Relaxed structures from a DFT study of these cases:
- a 2-atom Co cluster on α-cristobalite SiO2(101) with 2.4 OSiMe3 and 2.4 OH per nm²
- a single Co adatom on α-cristobalite SiO2(101) with 2.4 OSiMe3 and 2.4 OH per nm²
- a 3-atom Co cluster on α-cristobalite SiO2(101) with 2.4 OSiMe3 and 2.4 OH per nm²
- a 4-atom Co cluster on α-cristobalite SiO2(101) with 2.4 OSiMe3 and 2.4 OH per nm²
- a 5-atom Co cluster on α-cristobalite SiO2(101) with 2.4 OSiMe3 and 2.4 OH per nm²
- a 6-atom Co cluster on α-cristobalite SiO2(101) with 2.4 OSiMe3 and 2.4 OH per nm²

They can include metastable forms and reference structures, such as a clean host or a free molecule. Learned potentials proposed many of the starting structures, and made any amorphous part.

A slab (C12Co5H48O64Si36, net moment 11 μB), relaxed in r2SCAN+rVV10 with the first 40 atoms held:
165
Lattice="12.8567 0 0 -2.0524 12.6918 0 0 0 30.6" pbc="T T F"
H 7.08 2.814 2
H 3.353 5.987 2
H -0.375 9.16 2
H 8.755 12.333 2
H 1.73 0.184 2.474
H 10.859 3.357 2.474
H 7.132 6.53 2.474
H 3.405 9.703 2.474
O 5.86 1.102 3.332
O 2.133 4.275 3.332
O 11.262 7.448 3.332
O 7.535 10.621 3.332
Si 6.589 2.542 3.355
Si 2.862 5.715 3.355
Si -0.866 8.888 3.355
Si 8.264 12.061 3.355
Si 2.254 0.294 3.843
O 9.266 0.518 3.774
Si 11.383 3.467 3.843
O 5.539 3.691 3.774
Si 7.656 6.64 3.843
O 1.812 6.864 3.774
Si 3.929 9.813 3.843
O 10.942 10.037 3.774
O 0 2.816 3.898
O 9.129 5.989 3.898
O 5.402 9.162 3.898
O 1.675 12.335 3.898
Si 5.232 0.017 4.345
O 2.383 1.84 4.29
Si 1.505 3.19 4.345
O 11.512 5.013 4.29
Si 10.634 6.363 4.345
O 7.785 8.186 4.29
Si 6.907 9.536 4.345
O 4.058 11.358 4.29
O 7.806 2.577 4.414
O 4.078 5.75 4.414
O 0.351 8.923 4.414
O 9.48 12.096 4.414
Si 9.105 1.726 4.829
Si 5.376 4.892 4.849
Si 1.65 8.066 4.843
O 10.412 2.672 4.864
O 6.681 5.843 4.863
O 2.952 9.022 4.866
Si 10.777 11.237 4.853
O -0.771 12.187 4.865
O 5.287 0.629 5.839
O 1.566 3.804 5.841
O 10.667 7.001 5.827
O 6.904 10.137 5.855
O 8.875 1.137 6.302
O 5.168 4.297 6.333
O 1.447 7.471 6.329
O 10.567 10.662 6.348
O 0.409 1.924 7.242
O 9.446 5.147 7.203
Si 4.779 0.252 7.318
Si 1.068 3.397 7.32
Si 10.151 6.599 7.302
O 5.741 8.294 7.303
O 2.009 11.487 7.256
Si 6.421 9.757 7.356
O 11.039 0.601 7.717
Si 9.559 1.231 7.753
O 3.683 1.329 7.799
O 7.292 3.749 7.827
Si 5.802 4.371 7.819
O -0.051 4.452 7.813
Si 2.069 7.526 7.817
O 9.078 7.68 7.825
O 3.556 6.921 7.863
O -0.19 10.13 7.862
Si -1.695 10.726 7.85
O 5.351 10.84 7.911
Si 12.511 0.944 8.29
O 9.677 2.755 8.286
Si 8.802 4.114 8.273
O 11.397 6.597 8.324
O 2.142 9.062 8.345
Si 1.327 10.445 8.272
O 5.992 0.269 8.375
O 2.281 3.447 8.386
O 5.904 5.892 8.352
Si 5.054 7.278 8.37
O 7.669 9.805 8.381
O -1.59 12.242 8.405
O 8.627 0.379 8.734
Si 3.558 2.56 8.843
O 4.876 3.494 8.807
Si -0.195 5.719 8.805
O 1.128 6.651 8.784
O 10.25 9.837 8.833
Si 8.922 8.91 8.866
Si 5.257 12.148 8.856
O 12.473 1.594 9.771
O 8.895 4.718 9.775
O 5.139 7.912 9.836
O 1.456 11.021 9.819
H 12.143 2.492 9.883
H 8.307 5.442 10.014
H 1.154 11.908 10.053
O 3.36 1.942 10.313
O -0.409 5.183 10.308
O 8.694 8.333 10.342
O 5.162 11.832 10.434
H 7.632 2.356 10.528
H 4.413 8.174 10.468
H -0.25 8.22 10.578
H 10.902 7.886 10.911
H 6.021 1.828 11.008
H 6.576 6.216 11.015
H 9.973 1.162 11.198
H 6.095 9.635 11.201
Co 2.376 9.794 11.235
H 8.03 12.103 11.162
C 7.066 1.863 11.321
H 3.726 4.841 11.273
C -0.948 7.809 11.315
H 0.873 3.342 11.545
H 1.905 6.461 11.472
Si 7.752 0.163 11.653
C 9.62 0.251 11.686
Si -0.449 6.073 11.72
H 5.154 3.962 11.801
Si 7.963 8.125 11.814
Si 3.177 2.491 11.882
C 7.173 6.442 11.901
C 4.091 4.113 12.003
H 0.871 1.676 12.111
H 7.9 5.644 12.076
C 6.714 9.475 12.09
H 7.137 2.496 12.21
C 1.359 2.645 12.229
H -0.868 8.45 12.197
C 1.306 6.18 12.366
H 7.215 10.402 12.366
H 10.284 5.081 12.453
Co 2.687 7.927 12.494
Co 4.263 9.72 12.488
H 10.002 0.255 12.711
H 6.473 6.434 12.743
H 3.552 0.206 12.783
H 1.716 5.261 12.778
C 11.29 5.146 12.873
C 3.898 1.218 13.023
H 4.986 1.209 12.997
H 11.658 4.126 13.008
H 4.002 4.569 12.993
H 6.113 9.126 12.96
H 4.014 11.652 13.019
H 9.747 9.251 13.115
H 1.295 6.96 13.181
H 9.926 7.498 13.23
C 9.2 8.308 13.189
C 5.012 12.109 13.217
H 1.188 2.987 13.254
Co 1.824 9.799 13.47
H 5.672 11.361 13.661
H 11.226 5.613 13.858
H 6.874 0.153 14.002
H 3.594 1.422 14.054
H 8.656 8.314 14.138
Co 3.633 8.708 14.414

A slab (C12Co5H48O64Si36, net moment 11 μB), relaxed in r2SCAN+rVV10 with the first 40 atoms held:
165
Lattice="12.8567 0 0 -2.0524 12.6918 0 0 0 30.6" pbc="T T F"
H 7.08 2.814 2
H 3.353 5.987 2
H -0.375 9.16 2
H 8.755 12.333 2
H 1.73 0.184 2.474
H 10.859 3.357 2.474
H 7.132 6.53 2.474
H 3.405 9.703 2.474
O 5.86 1.102 3.332
O 2.133 4.275 3.332
O 11.262 7.448 3.332
O 7.535 10.621 3.332
Si 6.589 2.542 3.355
Si 2.862 5.715 3.355
Si -0.866 8.888 3.355
Si 8.264 12.061 3.355
Si 2.254 0.294 3.843
O 9.266 0.518 3.774
Si 11.383 3.467 3.843
O 5.539 3.691 3.774
Si 7.656 6.64 3.843
O 1.812 6.864 3.774
Si 3.929 9.813 3.843
O 10.942 10.037 3.774
O 0 2.816 3.898
O 9.129 5.989 3.898
O 5.402 9.162 3.898
O 1.675 12.335 3.898
Si 5.232 0.017 4.345
O 2.383 1.84 4.29
Si 1.505 3.19 4.345
O 11.512 5.013 4.29
Si 10.634 6.363 4.345
O 7.785 8.186 4.29
Si 6.907 9.536 4.345
O 4.058 11.358 4.29
O 7.806 2.577 4.414
O 4.078 5.75 4.414
O 0.351 8.923 4.414
O 9.48 12.096 4.414
Si 9.105 1.726 4.831
Si 5.376 4.891 4.848
Si 1.65 8.066 4.843
O 10.412 2.672 4.865
O 6.681 5.843 4.865
O 2.953 9.021 4.867
Si 10.775 11.237 4.85
O -0.771 12.184 4.867
O 5.298 0.63 5.84
O 1.555 3.802 5.844
O 10.675 6.992 5.831
O 6.907 10.139 5.857
O 8.885 1.135 6.305
O 5.166 4.285 6.328
O 1.452 7.473 6.33
O 10.538 10.659 6.339
O 0.401 1.919 7.243
O 9.467 5.126 7.206
O 1.998 11.477 7.205
Si 4.778 0.235 7.311
Si 1.067 3.391 7.326
Si 10.166 6.582 7.306
O 5.76 8.272 7.276
Si 6.432 9.738 7.356
O 11.039 0.586 7.742
Si 9.556 1.216 7.764
O 3.686 1.311 7.802
O 7.302 3.735 7.806
O -0.043 4.444 7.843
Si 5.81 4.354 7.81
Si 2.079 7.531 7.817
O 9.085 7.661 7.818
O -0.201 10.106 7.792
Si -1.701 10.712 7.831
O 3.569 6.936 7.854
O 5.353 10.801 7.933
Si 1.303 10.447 8.225
Si 12.519 0.931 8.295
O 9.67 2.737 8.307
Si 8.806 4.103 8.276
O 5.914 5.877 8.335
O 11.409 6.591 8.331
O 2.132 9.072 8.343
O 5.978 0.22 8.385
O 2.292 3.435 8.378
Si 5.075 7.268 8.356
O 7.679 9.779 8.383
O -1.577 12.228 8.387
O 8.611 0.354 8.727
Si 3.565 2.547 8.843
O 4.888 3.474 8.799
Si -0.18 5.721 8.824
O 1.146 6.649 8.783
O 10.257 9.823 8.825
Si 8.936 8.886 8.866
Si 5.25 12.113 8.87
O 12.51 1.568 9.783
O 8.879 4.713 9.777
O 5.182 7.882 9.828
O 1.388 11.046 9.763
H 12.187 2.466 9.91
H 8.324 5.467 10
H 1.088 11.935 9.992
O 3.363 1.937 10.315
O -0.377 5.215 10.339
O 8.732 8.3 10.34
H 7.589 2.337 10.449
H 4.46 8.269 10.406
O 5.173 11.816 10.46
H -0.181 8.263 10.563
H 10.974 7.937 10.918
H 6.015 1.794 11.024
H 8.071 12.173 11.032
H 9.989 1.228 11.122
H 6.578 6.248 11.074
H 6.202 9.666 11.092
Co 2.375 9.783 11.085
C 7.073 1.86 11.284
H 3.773 4.829 11.289
C -0.872 7.864 11.313
H 2.011 6.436 11.484
Si 7.804 0.185 11.638
C 9.671 0.298 11.598
H 0.917 3.395 11.558
Si -0.373 6.131 11.739
H 5.194 3.936 11.811
Si 7.997 8.148 11.82
Si 3.197 2.484 11.888
C 7.194 6.475 11.946
C 4.133 4.093 12.013
C 6.767 9.526 12.018
H 0.869 1.726 12.122
H 7.174 2.523 12.147
H 7.916 5.672 12.113
C 1.384 2.681 12.239
H -0.783 8.515 12.186
Co 4.298 9.888 12.276
H 7.276 10.45 12.289
C 1.386 6.238 12.375
Co 2.849 8.024 12.426
H 10.358 5.176 12.525
H 10.094 0.281 12.606
H 3.52 0.186 12.763
H 6.511 6.483 12.802
C 11.374 5.233 12.924
H 1.767 5.352 12.877
H 6.098 9.219 12.856
H 4.983 1.143 12.974
C 3.896 1.184 13.012
H 4.046 4.542 13.007
H 11.732 4.21 13.063
H 1.39 7.09 13.11
H 9.789 9.297 13.092
H 9.968 7.546 13.236
C 9.242 8.356 13.185
H 4.185 11.652 13.193
H 1.227 3.028 13.264
C 5.161 12.191 13.27
Co 1.993 9.902 13.376
H 5.891 11.547 13.759
H 11.336 5.713 13.904
H 6.992 0.308 13.972
H 3.608 1.385 14.048
H 8.703 8.377 14.137
Co 3.803 8.739 14.329

A slab (C12Co5H48O64Si36, net moment 11 μB), relaxed in r2SCAN+rVV10 with the first 40 atoms held:
165
Lattice="12.8567 0 0 -2.0524 12.6918 0 0 0 30.6" pbc="T T F"
H 7.08 2.814 2
H 3.353 5.987 2
H -0.375 9.16 2
H 8.755 12.333 2
H 1.73 0.184 2.474
H 10.859 3.357 2.474
H 7.132 6.53 2.474
H 3.405 9.703 2.474
O 5.86 1.102 3.332
O 2.133 4.275 3.332
O 11.262 7.448 3.332
O 7.535 10.621 3.332
Si 6.589 2.542 3.355
Si 2.862 5.715 3.355
Si -0.866 8.888 3.355
Si 8.264 12.061 3.355
Si 2.254 0.294 3.843
O 9.266 0.518 3.774
Si 11.383 3.467 3.843
O 5.539 3.691 3.774
Si 7.656 6.64 3.843
O 1.812 6.864 3.774
Si 3.929 9.813 3.843
O 10.942 10.037 3.774
O 0 2.816 3.898
O 9.129 5.989 3.898
O 5.402 9.162 3.898
O 1.675 12.335 3.898
Si 5.232 0.017 4.345
O 2.383 1.84 4.29
Si 1.505 3.19 4.345
O 11.512 5.013 4.29
Si 10.634 6.363 4.345
O 7.785 8.186 4.29
Si 6.907 9.536 4.345
O 4.058 11.358 4.29
O 7.806 2.577 4.414
O 4.078 5.75 4.414
O 0.351 8.923 4.414
O 9.48 12.096 4.414
Si 9.105 1.726 4.83
Si 5.376 4.891 4.85
Si 1.65 8.065 4.844
O 10.413 2.672 4.866
O 6.681 5.843 4.866
O 2.952 9.021 4.869
Si 10.777 11.236 4.854
O -0.771 12.187 4.867
O 5.288 0.628 5.839
O 1.566 3.808 5.84
O 10.665 7.002 5.828
O 6.904 10.144 5.854
O 8.874 1.137 6.304
O 5.168 4.291 6.333
O 1.445 7.466 6.328
O 10.573 10.659 6.351
O 0.41 1.926 7.236
O 9.448 5.146 7.206
Si 4.779 0.255 7.32
Si 1.067 3.4 7.32
Si 10.152 6.6 7.304
O 5.742 8.293 7.286
O 2.006 11.491 7.258
Si 6.418 9.759 7.354
O 11.042 0.601 7.715
Si 9.56 1.23 7.755
O 3.685 1.337 7.796
O 7.294 3.744 7.825
Si 5.804 4.369 7.818
O -0.054 4.454 7.812
Si 2.073 7.522 7.815
O 9.078 7.681 7.828
O 3.56 6.914 7.852
O -0.186 10.128 7.874
Si -1.69 10.727 7.855
O 5.346 10.837 7.915
Si 12.514 0.948 8.287
O 9.678 2.754 8.29
Si 8.802 4.114 8.276
O 5.914 5.894 8.34
O 11.401 6.604 8.323
O 2.151 9.059 8.337
Si 1.334 10.443 8.278
O 5.993 0.271 8.377
O 2.28 3.453 8.386
Si 5.058 7.277 8.355
O 7.667 9.806 8.378
O -1.585 12.246 8.403
O 8.629 0.372 8.734
Si 3.556 2.565 8.845
O 4.875 3.501 8.812
Si -0.195 5.72 8.806
O 1.134 6.647 8.786
O 10.248 9.841 8.836
Si 8.92 8.913 8.868
Si 5.255 12.145 8.862
O 12.478 1.602 9.768
O 8.89 4.72 9.779
O 5.145 7.925 9.815
O 1.478 11.015 9.826
H 12.144 2.498 9.88
H 8.303 5.445 10.017
H 1.194 11.908 10.059
O 3.354 1.943 10.313
O -0.413 5.184 10.309
O 8.689 8.341 10.345
O 5.16 11.837 10.442
H 7.606 2.354 10.488
H 4.418 8.146 10.462
H -0.244 8.223 10.583
H 10.904 7.896 10.91
H 6.009 1.828 11.014
H 6.569 6.237 11.026
H 8.038 12.162 11.081
H 9.967 1.216 11.197
H 6.053 9.59 11.203
Co 2.397 9.787 11.247
C 7.06 1.872 11.302
H 3.73 4.83 11.303
C -0.947 7.813 11.316
H 1.903 6.428 11.482
Si 7.761 0.18 11.648
H 0.871 3.348 11.552
C 9.631 0.281 11.652
Si -0.458 6.074 11.721
H 5.152 3.945 11.836
Si 7.959 8.143 11.819
Si 3.168 2.478 11.888
C 7.163 6.465 11.914
C 4.087 4.094 12.03
H 0.855 1.676 12.103
H 7.887 5.666 12.094
C 6.708 9.497 12.079
H 7.15 2.52 12.178
C 1.35 2.641 12.231
H -0.866 8.451 12.2
H 7.204 10.447 12.271
H 10.266 5.09 12.439
C 1.294 6.172 12.376
Co 2.694 7.909 12.487
Co 4.322 9.639 12.471
H 10.033 0.245 12.668
H 3.472 0.186 12.792
H 1.692 5.257 12.807
H 6.46 6.462 12.753
H 4.961 1.119 12.938
C 11.27 5.15 12.867
C 3.876 1.181 13.01
H 11.633 4.129 13.003
H 3.989 4.542 13.022
H 6.16 9.194 13.002
H 9.744 9.281 13.11
H 4.099 11.637 13.1
H 1.287 6.967 13.178
H 9.924 7.529 13.234
C 9.197 8.339 13.191
C 5.066 12.162 13.249
H 1.18 2.974 13.258
Co 1.907 9.8 13.491
H 5.77 11.48 13.728
H 11.202 5.616 13.852
H 6.9 0.249 13.984
H 3.626 1.405 14.051
H 8.655 8.348 14.142
Co 3.699 8.634 14.393

A slab (C12Co5H48O64Si36, net moment 9 μB), relaxed in r2SCAN+rVV10 with the first 40 atoms held:
165
Lattice="12.8567 0 0 -2.0524 12.6918 0 0 0 30.6" pbc="T T F"
H 7.08 2.814 2
H 3.353 5.987 2
H -0.375 9.16 2
H 8.755 12.333 2
H 1.73 0.184 2.474
H 10.859 3.357 2.474
H 7.132 6.53 2.474
H 3.405 9.703 2.474
O 5.86 1.102 3.332
O 2.133 4.275 3.332
O 11.262 7.448 3.332
O 7.535 10.621 3.332
Si 6.589 2.542 3.355
Si 2.862 5.715 3.355
Si -0.866 8.888 3.355
Si 8.264 12.061 3.355
Si 2.254 0.294 3.843
O 9.266 0.518 3.774
Si 11.383 3.467 3.843
O 5.539 3.691 3.774
Si 7.656 6.64 3.843
O 1.812 6.864 3.774
Si 3.929 9.813 3.843
O 10.942 10.037 3.774
O 0 2.816 3.898
O 9.129 5.989 3.898
O 5.402 9.162 3.898
O 1.675 12.335 3.898
Si 5.232 0.017 4.345
O 2.383 1.84 4.29
Si 1.505 3.19 4.345
O 11.512 5.013 4.29
Si 10.634 6.363 4.345
O 7.785 8.186 4.29
Si 6.907 9.536 4.345
O 4.058 11.358 4.29
O 7.806 2.577 4.414
O 4.078 5.75 4.414
O 0.351 8.923 4.414
O 9.48 12.096 4.414
Si 9.1 1.72 4.839
Si 5.377 4.893 4.848
Si 1.648 8.066 4.835
O 10.408 2.669 4.867
O 6.679 5.85 4.863
O 2.953 9.02 4.867
Si 10.78 11.229 4.859
O -0.776 12.19 4.867
O 5.208 0.631 5.84
O 1.593 3.874 5.805
O 10.676 6.996 5.83
O 6.931 10.178 5.838
O 8.858 1.119 6.314
O 5.196 4.306 6.337
O 1.417 7.464 6.309
O 10.642 10.593 6.351
O 0.295 2.087 7.127
Si 1.037 3.519 7.273
O 9.383 5.282 7.311
Si 10.17 6.693 7.33
O 5.704 8.416 7.299
Si 6.422 9.861 7.337
Si 4.734 0.371 7.361
O 2.003 11.592 7.453
O 11.02 0.617 7.723
O -0.065 4.607 7.73
O 3.577 6.926 7.741
Si 9.547 1.268 7.766
O 3.684 1.482 7.849
Si 5.801 4.428 7.832
Si 2.095 7.56 7.766
O 9.17 7.878 7.785
Si -1.62 10.81 7.846
O 7.285 3.789 7.897
O 5.364 10.972 7.853
O -0.154 10.159 8.037
O -1.509 12.386 8.139
Si 12.514 1.032 8.164
O 9.701 2.816 8.195
O 2.242 9.103 8.239
O 6.032 0.451 8.317
Si 8.804 4.155 8.321
O 5.952 5.981 8.29
Si 5.047 7.316 8.288
O 2.209 3.538 8.37
O 11.409 6.703 8.358
O 7.653 9.9 8.385
Si 1.384 10.46 8.416
O 8.63 0.464 8.821
O 4.817 3.658 8.834
Si -0.169 5.814 8.802
O 1.159 6.744 8.784
Si 5.231 12.262 8.822
Si 3.501 2.71 8.91
Si 8.925 9.038 8.876
O 10.232 10.055 8.911
O 12.546 1.694 9.657
H 12.339 2.627 9.8
O 5.023 7.86 9.818
O 8.952 4.624 9.861
H 4.63 8.719 9.996
O 1.509 10.898 10.002
H 8.356 5.295 10.206
O -0.333 5.218 10.283
O 8.716 8.437 10.339
H 2.394 11.175 10.278
O 4.942 11.808 10.349
O 3.313 2.268 10.416
H -0.143 8.299 10.6
H 7.317 2.225 10.672
Co 10.432 10.986 10.835
H 6.703 6.154 10.887
H 11.037 7.81 10.865
H 5.633 1.85 11.068
H 6.356 9.925 11.16
Co 0.332 0.475 11.327
C -0.823 7.816 11.309
C 6.662 1.768 11.42
H 0.953 3.405 11.399
Co 0.095 11.858 11.403
H 2.154 6.601 11.504
Si 2.487 1.424 11.645
H 7.473 11.992 11.568
Si -0.244 6.098 11.717
Si 7.189 0.021 11.752
C 7.257 6.402 11.796
Si 7.96 8.132 11.799
H 9.424 1.064 12.003
H 8.011 5.64 12.011
C 1.017 2.579 12.108
C 6.58 9.354 12.062
C 9.024 0.065 12.219
H -0.014 2.131 12.179
H -0.859 8.461 12.187
Co 9.195 12.3 12.226
H 6.746 2.366 12.332
C 1.524 6.182 12.293
H 5.669 8.835 12.367
H 10.484 5.155 12.514
H 1.936 5.212 12.573
H 6.529 6.338 12.61
H 6.85 10.059 12.849
H 1.068 10.209 12.798
Co -1.515 11.265 12.83
H 3.088 11.749 12.759
C 11.497 5.223 12.918
C 4.142 11.826 13.042
H 4.549 1.171 13.122
C 3.601 1.701 13.149
H 1.172 2.976 13.114
H 11.851 4.207 13.102
H 3.814 2.771 13.246
H 1.595 6.846 13.16
H 9.941 7.487 13.16
C 9.183 8.268 13.184
H 9.686 9.243 13.151
H 4.522 10.816 13.197
H 7.09 12.524 13.285
C 0.214 10.471 13.445
H 11.453 5.742 13.877
H -0.073 9.514 13.908
H 3.062 1.377 14.043
H 4.175 12.349 14.001
H 8.648 8.191 14.135
H 0.607 11.113 14.245

A slab (C12Co5H48O64Si36, net moment 9 μB), relaxed in r2SCAN+rVV10 with the first 40 atoms held:
165
Lattice="12.8567 0 0 -2.0524 12.6918 0 0 0 30.6" pbc="T T F"
H 7.08 2.814 2
H 3.353 5.987 2
H -0.375 9.16 2
H 8.755 12.333 2
H 1.73 0.184 2.474
H 10.859 3.357 2.474
H 7.132 6.53 2.474
H 3.405 9.703 2.474
O 5.86 1.102 3.332
O 2.133 4.275 3.332
O 11.262 7.448 3.332
O 7.535 10.621 3.332
Si 6.589 2.542 3.355
Si 2.862 5.715 3.355
Si -0.866 8.888 3.355
Si 8.264 12.061 3.355
Si 2.254 0.294 3.843
O 9.266 0.518 3.774
Si 11.383 3.467 3.843
O 5.539 3.691 3.774
Si 7.656 6.64 3.843
O 1.812 6.864 3.774
Si 3.929 9.813 3.843
O 10.942 10.037 3.774
O 0 2.816 3.898
O 9.129 5.989 3.898
O 5.402 9.162 3.898
O 1.675 12.335 3.898
Si 5.232 0.017 4.345
O 2.383 1.84 4.29
Si 1.505 3.19 4.345
O 11.512 5.013 4.29
Si 10.634 6.363 4.345
O 7.785 8.186 4.29
Si 6.907 9.536 4.345
O 4.058 11.358 4.29
O 7.806 2.577 4.414
O 4.078 5.75 4.414
O 0.351 8.923 4.414
O 9.48 12.096 4.414
Si 9.102 1.718 4.839
Si 1.651 8.073 4.832
O 10.409 2.669 4.868
Si 5.376 4.892 4.863
O 6.683 5.841 4.864
O 2.956 9.022 4.863
Si 10.775 11.237 4.851
O -0.776 12.192 4.865
O 5.283 0.626 5.846
O 1.486 3.807 5.849
O 10.707 6.969 5.837
O 6.994 10.146 5.831
O 8.872 1.101 6.31
O 1.427 7.499 6.311
O 10.549 10.671 6.346
O 5.172 4.345 6.373
O 1.769 11.629 7.214
Si 4.665 0.315 7.303
O 0.141 2.088 7.294
Si 0.905 3.523 7.329
O 9.213 5.347 7.267
Si 10.067 6.723 7.292
O 5.605 8.443 7.267
Si 6.381 9.862 7.291
O 9.066 7.943 7.609
O 5.358 11.066 7.61
O 3.668 1.516 7.716
Si 9.418 1.324 7.807
O -0.126 4.664 7.819
Si 2.006 7.681 7.802
Si 5.688 4.495 7.907
O 3.469 7.02 7.899
Si -1.747 10.8 7.858
O 10.866 0.625 7.96
O 7.167 3.855 8.04
O -0.28 10.146 7.951
O 9.583 2.898 8.118
Si 12.382 1.004 8.314
Si 8.706 4.234 8.323
O 2.133 9.228 8.261
Si 1.237 10.569 8.321
O -1.626 12.363 8.298
O 2.098 3.487 8.416
O 5.803 6.039 8.373
O 11.211 6.675 8.432
Si 4.968 7.425 8.361
O 7.533 9.881 8.423
O 5.798 0.206 8.451
O 8.358 0.587 8.796
Si 3.427 2.66 8.831
O 0.976 6.911 8.755
Si 8.85 9.019 8.799
Si 5.124 12.124 8.807
O 4.678 3.681 8.875
Si -0.282 5.906 8.855
O 10.114 10.031 8.864
O 12.37 1.653 9.838
O 8.973 4.821 9.841
O 5.011 8.071 9.84
O 1.364 11.175 9.819
H 8.755 5.748 10.022
H 4.943 9.025 9.97
H 1.23 12.114 9.977
H 0.367 1.942 10.19
O 3.137 1.944 10.246
O 8.675 8.213 10.172
O 5.177 11.326 10.197
O -0.316 5.472 10.406
Co 8.154 1.505 10.698
H 2.692 6.92 10.86
H -0.966 8.275 10.891
H 5.367 0.969 11.013
H 0.737 8.712 10.99
H 2.562 5.191 11.148
Co 10.887 2.172 11.174
Co 8.977 3.484 11.485
C 2.265 6.171 11.527
C -0.056 8.146 11.482
C 6.312 0.914 11.563
H 0.834 3.472 11.566
Si 0.41 6.341 11.659
H 9.116 10.861 11.684
H 4.975 3.474 11.826
Si 8.683 8.425 11.834
H 2.83 10.538 11.818
Si 4.929 11.891 11.794
Si 2.927 2.079 11.9
H 10.421 6.656 11.936
H 10.627 9.966 11.866
H 6.368 9.264 11.956
H 0.469 1.856 12.238
C 1.189 2.684 12.236
H 6.427 7.514 12.183
C 9.586 10.014 12.193
H 0.19 12.418 12.174
Co 6.986 2.694 12.294
H 7.64 4.184 12.403
C 6.927 8.454 12.423
C 3.719 10.613 12.448
Co 9.323 1.137 12.503
H 10.168 2.751 12.527
H 8.855 6.055 12.502
H 2.735 6.306 12.505
C 9.532 6.918 12.512
H -0.231 8.605 12.459
H 4.189 9.625 12.489
H 1.918 12.579 12.512
C 3.003 0.372 12.624
C 4.2 3.265 12.584
H 6.07 1.163 12.654
H 7.184 11.244 12.682
C 6.468 12.059 12.801
H 3.771 4.224 12.871
H 11.917 4.811 13.085
H 1.148 3.1 13.246
C -0.221 5.615 13.262
H 9.575 10.237 13.263
H 4.689 2.844 13.468
H 6.882 8.606 13.505
H 3.403 10.857 13.466
H 9.837 7.064 13.55
H 2.777 0.428 13.693
H 0.598 5.213 13.86
H -0.719 6.376 13.864
H 6.17 12.07 13.866
